crystal  symmetry  theory  alloy formation enthalpy from the R3m parent compounds KNbO3 and NaNbO3 [meV/atom]
Nb3Na2KO9  P3m1  PBE  2.446